Calculated properties

Calculations on SnZnSr (space group No. 194) with r²SCAN yield a density of states within about 0.2 eV of the Fermi level of 0.229 states/eV per atom.